With B2GP-PLYP-D3(BJ)//ωB97X-D3(BJ), we obtain for dissociative electron ionisation of an isolated AlCl3(PH3) molecule into AlCl2(PH3)⁺, atomic chlorine and 2 outgoing electrons (remark: not checked against measurements) a minimum energy thermochemically required for the reaction at 0 K of 11.39 eV.
With ωB97M-V//ωB97X-D3(BJ), we obtain for the gas-phase ion-pair formation e⁻ + BH2(NHtBu) → BH2⁻ + NHtBu⁺ (rearranged) + e⁻ (remark: not checked against measurements; a ground state's spin is unsure) a minimum energy thermochemically required for the reaction at 0 K of 10.54 eV.
With ωB97M-V//ωB97X-D3(BJ), we obtain for the gas-phase dissociative ionization e⁻ + C6H5I → Ph⁺ + I + 2 e⁻ (parent molecule: iodobenzene) a minimum energy thermochemically required for the reaction at 0 K of 10.90 eV.
With PBE0-D3(BJ)//ωB97X-D3(BJ), we obtain for dissociative electron attachment to gas-phase Hf(O)H yielding H⁻ and HfO (remark: not checked against measurements) a minimum energy thermochemically required for the reaction at 0 K of 1.74 eV.
Calculations on the reaction GeH(NH2)(g) + e⁻ → GeH⁺(g) + NH2(g) + 2e⁻ with CCSD(T)//ωB97X-D3(BJ) (remark: not checked against measurements) yield a minimum energy thermochemically required for the reaction at 0 K of 11.54 eV.
With r2SCAN-D4//ωB97X-D3(BJ), we obtain for the gas-phase dissociative ionization e⁻ + ZnMe(vinyl) → ZnMe + C2H3⁺ + 2 e⁻ (remark: not checked against measurements) a minimum energy thermochemically required for the reaction at 0 K of 12.00 eV.
Calculations on dissociative electron attachment to gas-phase TeOF3 yielding F⁻ and TeOF2 with r2SCAN-D4//ωB97X-D3(BJ) (remark: not checked against measurements) yield a minimum energy thermochemically required for the reaction at 0 K of -1.21 eV.
With r2SCAN-D4//ωB97X-D3(BJ), we obtain for the gas-phase ion-pair formation e⁻ + ZrCl4(PMe3) → ZrCl3(PMe3)⁺ + Cl⁻ + e⁻ (remark: not checked against measurements) a minimum energy thermochemically required for the reaction at 0 K of 6.95 eV.
With PBE0-D3(BJ)//ωB97X-D3(BJ), we obtain for the gas-phase dissociative electron attachment e⁻ + nPrOH → CH2CH2OH⁻ + CH3 (parent molecule: 1-propanol) (remark: not checked against measurements) a minimum energy thermochemically required for the reaction at 0 K of 3.19 eV.
With PBE0-D3(BJ)//ωB97X-D3(BJ), we obtain for the gas-phase ion-pair formation e⁻ + SiMe3 → SiMe2⁺ + CH3⁻ + e⁻ (remark: not checked against measurements) a minimum energy thermochemically required for the reaction at 0 K of 10.47 eV.
Calculations on the process e⁻ + RhH(PF3) → RhH⁻ + PF3 (DEA, gas phase) with B2GP-PLYP-D3(BJ)//ωB97X-D3(BJ) (remark: not checked against measurements; spin-contaminated) yield a minimum energy thermochemically required for the reaction at 0 K of 1.72 eV.
With ωB97M-V//ωB97X-D3(BJ), we obtain for the gas-phase dissociative electron attachment e⁻ + AlMe2I → AlMeI⁻ + CH3 (remark: not checked against measurements) a minimum energy thermochemically required for the reaction at 0 K of 1.71 eV.
With CCSD(T)//ωB97X-D3(BJ), we obtain for electron attachment to an isolated C2F3 molecule with dissociation into neutral CF2 and the CF⁻ anion (parent molecule: trifluorovinyl radical) (remark: not checked against measurements) a minimum energy thermochemically required for the reaction at 0 K of 2.27 eV.
Calculations on dissociative electron ionisation of an isolated SiH2F2 molecule into SiHF2⁺, atomic hydrogen and 2 outgoing electrons with PBE0-D3(BJ)//ωB97X-D3(BJ) (remark: not checked against measurements) yield a minimum energy thermochemically required for the reaction at 0 K of 12.37 eV.
Calculations on the process e⁻ + GeH2(GeH3) → GeH2⁻ + GeH3 (DEA, gas phase) with B2GP-PLYP-D3(BJ)//ωB97X-D3(BJ) (remark: not checked against measurements) yield a minimum energy thermochemically required for the reaction at 0 K of 0.98 eV.
With PBE0-D3(BJ)//ωB97X-D3(BJ), we obtain for the gas-phase dissociative ionization e⁻ + ZnMeEt → ZnMe + C2H5⁺ + 2 e⁻ (remark: not checked against measurements) a minimum energy thermochemically required for the reaction at 0 K of 10.90 eV.